Calculations on a near-interface V_Ge at SiO2/relaxed Si0.25Ge0.75(001) (in the Si0.25Ge0.75, 2.1 Å away from interface 2, site bonded to 2 germanium and 2 silicon atoms) with DFT-HSE06 (remark: one site in one model; shallow levels aren't counted; the carrier is trapped on other atoms nearby) yield an equilibrium trap charge state with the Fermi level at E_v of Si0.25Ge0.75 of 0.00 e and a favored charge state under n-type-limit conditions, E_F = E_C of Si0.25Ge0.75 of -2 e.